Q: What does r2SCAN+rVV10 give for Ni2RhSe6 (C2/m)?
A: The layer thickness between outermost nuclei is 2.74 Å, the layer spacing in the crystal is 4.97 Å and the shortest contact between layers is 3.24 Å.

Task: estimate the r2SCAN+rVV10 result for Ti2SbSe6 (C2/m).
Answer: layer thickness between outermost nuclei 3.12 Å, layer spacing in the crystal 6.22 Å and shortest contact between layers 3.51 Å

Task: estimate the r2SCAN+rVV10 result for InS (P63/mmc).
Answer: layer thickness between outermost nuclei 5.15 Å, layer strain when freed -0.3 %, layer spacing in the crystal 8.15 Å and shortest contact between layers 3.76 Å

Q: What does r2SCAN+rVV10 give for ZrTaSe4 (C2/m)?
A: The layer thickness between outermost nuclei is 3.24 Å, the layer strain when freed is 0.0 %, the layer spacing in the crystal is 6.24 Å and the shortest contact between layers is 3.63 Å.

Task: estimate the r2SCAN+rVV10 result for VTeS (P3m1).
Answer: layer thickness between outermost nuclei 3.17 Å, layer spacing in the crystal 6.37 Å and shortest contact between layers 3.76 Å

Task: estimate the r2SCAN+rVV10 result for C4H10CuIN2 (C2/m).
Answer: layer thickness between outermost nuclei 4.53 Å, layer spacing in the crystal 4.80 Å and shortest contact between layers 2.24 Å

Q: What does r2SCAN+rVV10 give for V7Se12 (C2/m)?
A: The layer thickness between outermost nuclei is 9.38 Å, the layer strain when freed is 0.0 %, the layer spacing in the crystal is 12.52 Å and the shortest contact between layers is 3.71 Å.

Q: What does r2SCAN+rVV10 give for C2H5LiS (P21/c)?
A: The layer thickness between outermost nuclei is 6.69 Å, the layer spacing in the crystal is 7.82 Å and the shortest contact between layers is 2.43 Å.